## Cd3SeTe2 [Cc], (0 1 0) face, 13.5 Å film
HSE results
theoretical VBM–CBM gap: 1.90 eV